Calculated properties

[ωB97M-V/SMD//B3LYP-D4] the intermediate in the aqueous cleavage of the Si-O bond of Si(OH)3-OC2H5 (a cluster model of deposited SiO2) by HF with H3O⁺, 3 further explicit waters, etchant at 1 mol/L, its parts already together, associative path; at this point: adduct: WBI(Si–O_leaving) = 0.38, IAO atomic charge at the Si centre = 1.93 e, intrinsic atomic orbital (IAO) charge of the departing oxygen = -0.56 e, Wiberg bond index of the newly formed Si–F bond = 0.53
[ωB97M-V/SMD//B3LYP-D4] the first transition state in the aqueous cleavage of the Si-O bond of Si(OH)2F-OSiH3 (a cluster model of SiO2) by HF2⁻, 6 further explicit waters, etchant at 1 mol/L, associative path; at this point: Si-F forms: WBI(Si–O_leaving) = 0.73, IAO atomic charge at the Si centre = 1.96 e, intrinsic atomic orbital (IAO) charge of the departing oxygen = -1.01 e, bond order (Wiberg) of the nascent Si–F bond = 0.17
[ωB97M-V/SMD//B3LYP-D4] first transition state in the aqueous cleavage of the Si-O bond of Si(OH)2-O in the ring Si(OH)2O(SiH2O)3 (a cluster model of SiO2) by F⁻ with NH4⁺, 3 further explicit waters, etchant at 1 mol/L, its parts already together, associative path; at this point: Si-F forms: WBI(Si–O_leaving) = 0.64, IAO atomic charge at the Si centre = 1.91 e, intrinsic atomic orbital (IAO) charge of the departing oxygen = -1.02 e, bond order (Wiberg) of the nascent Si–F bond = 0.20
[ωB97M-V/SMD//B3LYP-D4] first saddle point on the reaction path for Si–O bond rupture by HF in water-solvated SiH(GeH3)2-OH (cluster model for SiGe), 3 further explicit waters, etchant at 1 mol/L, associative path; at this point: Si-F forms and 2 H transfers: WBI(Si–O_leaving) = 0.56, IAO atomic charge at the Si centre = 0.80 e, intrinsic atomic orbital (IAO) charge of the departing oxygen = -0.91 e, bond order (Wiberg) of the nascent Si–F bond = 0.28
[ωB97M-V/SMD//B3LYP-D4] the second intermediate in the aqueous cleavage of the Si-O bond of Si(OH)F2-OSiH3 (a cluster model of SiO2) by HF, 2 further explicit waters, etchant at 1 mol/L, associative path; at this point: adduct: WBI(Si–O_leaving) = 0.42, IAO atomic charge at the Si centre = 2.03 e, intrinsic atomic orbital (IAO) charge of the departing oxygen = -0.86 e
[ωB97M-V/SMD//B3LYP-D4] first transition state in the aqueous cleavage of the Si-O bond of Si(OH)3-OSi(CH3)3 (a cluster model of a silylated oxide or low-k film) by HF, 3 further explicit waters, etchant at 1 mol/L, associative path; at this point: Si-F forms and 2 H transfers: WBI(Si–O_leaving) = 0.70, IAO atomic charge at the Si centre = 1.89 e, intrinsic atomic orbital (IAO) charge of the departing oxygen = -1.01 e, bond order (Wiberg) of the nascent Si–F bond = 0.36
[ωB97M-V/SMD//B3LYP-D4] first saddle point along the reaction coordinate for Si–O cleavage by OH⁻ in water (SiO2 modeled as a SiF3-OSi(OH)3 cluster), 6 further explicit waters, etchant at 1 mol/L, associative path; at this point: Si-O forms: WBI(Si–O_leaving) = 0.81, IAO atomic charge at the Si centre = 2.10 e, intrinsic atomic orbital (IAO) charge of the departing oxygen = -1.02 e, bond order (Wiberg) of the nascent Si–O bond = 0.08
[ωB97M-V/SMD//B3LYP-D4] hydrolysis TS of the Si-O bond in the SiO2 cluster model Si(OSiH3)F2-OSiH3, solvated in water, no further explicit waters, etchant at 1 mol/L, direct path with no adduct; at this point: Si-O forms, Si-O breaks and H transfer: WBI(Si–O_leaving) = 0.41, IAO atomic charge at the Si centre = 2.01 e, intrinsic atomic orbital (IAO) charge of the departing oxygen = -0.95 e, bond order (Wiberg) of the nascent Si–O bond = 0.56
[ωB97M-V/SMD//B3LYP-D4] first saddle point along the reaction coordinate for Si–O cleavage by OH⁻ in water (SiO2 modeled as a Si(OSiH3)(OH)2-OSiH3 cluster), 6 further explicit waters, etchant at 1 mol/L, associative path; at this point: Si-O forms and H transfer: WBI(Si–O_leaving) = 0.63, IAO atomic charge at the Si centre = 1.89 e, intrinsic atomic orbital (IAO) charge of the departing oxygen = -1.01 e, bond order (Wiberg) of the nascent Si–O bond = 0.20
[ωB97M-V/SMD//B3LYP-D4] TS2 for Si–O bond cleavage in Si(OH)F2-OSiH3 (SiO2 cluster model) by aqueous OH⁻, 4 further explicit waters, etchant at 1 mol/L, associative path; at this point: 2 H transfers: WBI(Si–O_leaving) = 0.67, IAO atomic charge at the Si centre = 1.96 e, intrinsic atomic orbital (IAO) charge of the departing oxygen = -1.03 e
[ωB97M-V/SMD//B3LYP-D4] intermediate in the aqueous cleavage of the Si-O bond of Si(OH)-O at a corner of the cage Si4O6, whose other corners bear H (a cluster model of SiO2) by H3PO4, 3 further explicit waters, etchant at 1 mol/L, associative path; at this point: adduct: WBI(Si–O_leaving) = 0.62, IAO atomic charge at the Si centre = 1.86 e, intrinsic atomic orbital (IAO) charge of the departing oxygen = -1.02 e
[ωB97M-V/SMD//B3LYP-D4] first intermediate in the aqueous cleavage of the Si-O bond of Si(OH)3-OC(O)CH3 (a cluster model of deposited SiO2) by water (helped by H3PO4), 3 further explicit waters, etchant at 1 mol/L, associative path; at this point: adduct: WBI(Si–O_leaving) = 0.49, IAO atomic charge at the Si centre = 1.88 e, intrinsic atomic orbital (IAO) charge of the departing oxygen = -0.64 e
[ωB97M-V/SMD//B3LYP-D4] intermediate minimum along the reaction coordinate for Si–O scission by H3PO4 in the water-solvated SiO2 model cluster Si(OSiH3)F2-OSiH3, no further explicit waters, etchant at 1 mol/L, associative path; at this point: adduct: WBI(Si–O_leaving) = 0.67, IAO atomic charge at the Si centre = 1.98 e, intrinsic atomic orbital (IAO) charge of the departing oxygen = -1.00 e
[ωB97M-V/SMD//B3LYP-D4] first intermediate in the aqueous cleavage of the Si-O bond of SiF3-OHf(OH)3 (a cluster model of a silicate of Hf) by H3PO4, 3 further explicit waters, etchant at 1 mol/L, associative path; at this point: adduct: WBI(Si–O_leaving) = 0.73, IAO atomic charge at the Si centre = 2.00 e, intrinsic atomic orbital (IAO) charge of the departing oxygen = -0.90 e
[ωB97M-V/SMD//B3LYP-D4] the second intermediate in the aqueous cleavage of the Si-O bond of Si(CH3)(OH)2-OSi(OH)3 (a cluster model of a low-k organosilicate) by H2F3⁻, 3 further explicit waters, etchant at 1 mol/L, associative path; at this point: adduct: WBI(Si–O_leaving) = 0.33, IAO atomic charge at the Si centre = 1.84 e, intrinsic atomic orbital (IAO) charge of the departing oxygen = -0.89 e, Wiberg bond index of the newly formed Si–F bond = 0.51
[ωB97M-V/SMD//B3LYP-D4] first intermediate in the aqueous cleavage of the Si-O bond of Si(NH2)(OH)2-OSiH3 (a cluster model of silicon oxynitride) by HO2⁻ (keeping its O-O bond), 3 further explicit waters, etchant at 1 mol/L, associative path; at this point: adduct: WBI(Si–O_leaving) = 0.50, IAO atomic charge at the Si centre = 1.81 e, intrinsic atomic orbital (IAO) charge of the departing oxygen = -1.02 e
[ωB97M-V/SMD//B3LYP-D4] transition state 2 for aqueous-phase rupture of the Si–O bond by H₂O in a Si(OSiH3)F2-OSiH3 cluster representing SiO2, 1 further explicit water, in pure water, associative path; at this point: 2 H transfers: WBI(Si–O_leaving) = 0.56, IAO atomic charge at the Si centre = 1.97 e, intrinsic atomic orbital (IAO) charge of the departing oxygen = -1.03 e
[ωB97M-V/SMD//B3LYP-D4] first transition state in the aqueous cleavage of the Si-O bond of SiH(CH3)2-OSiH3 (a cluster model of a silylated oxide or low-k film) by water (helped by H3PO4), 3 further explicit waters, etchant at 1 mol/L, associative path; at this point: Si-O forms and 2 H transfers: WBI(Si–O_leaving) = 0.46, IAO atomic charge at the Si centre = 1.33 e, intrinsic atomic orbital (IAO) charge of the departing oxygen = -0.89 e, bond order (Wiberg) of the nascent Si–O bond = 0.26
[ωB97M-V/SMD//B3LYP-D4] third transition state of the Si-O cleavage reaction in the aqueous etching of SiO2 by HF (modeled with the SiF3-OSiH3 cluster), 4 further explicit waters, etchant at 1 mol/L, associative path; at this point: H transfer: WBI(Si–O_leaving) = 0.46, IAO atomic charge at the Si centre = 1.99 e, intrinsic atomic orbital (IAO) charge of the departing oxygen = -0.91 e
[ωB97M-V/SMD//B3LYP-D4] TS2 for Si–O bond cleavage in Si(OH)2F-OSiH3 (SiO2 cluster model) by aqueous HF2⁻, 4 further explicit waters, etchant at 1 mol/L, associative path; at this point: H transfer: WBI(Si–O_leaving) = 0.42, IAO atomic charge at the Si centre = 1.95 e, intrinsic atomic orbital (IAO) charge of the departing oxygen = -0.92 e
[ωB97M-V/SMD//B3LYP-D4] second transition state in the aqueous cleavage of the Si-O bond of SiF-O at a corner of the cube Si8O12, whose other corners bear H (a cluster model of SiO2) by acid hydrolysis with H3O⁺, 3 further explicit waters, etchant at 1 mol/L, associative path; at this point: Si-O breaks and 2 H transfers: WBI(Si–O_leaving) = 0.34, IAO atomic charge at the Si centre = 1.95 e, intrinsic atomic orbital (IAO) charge of the departing oxygen = -0.85 e